Simulation summary

1. TaI5* → TaI4* + I* on the Al-terminated Al3Ta(110) surface with 3.6 CH3CH(CH2)CH3/nm² preadsorbed, cell cross-section 1.4 nm^2: rev-vdW-DF2 (remark: the layer rearranges into a higher form than its reference, and a lower one may exist) stretched Ta-I bond length in the TS geometry (bond breaking) 3.43 Å, ν‡ (magnitude of the imaginary frequency, fixed slab) 27 cm^-1, net charge on the adsorbate at the saddle point (Bader partitioning) -0.42 e, zero-point energy correction to the forward activation energy -0.01 eV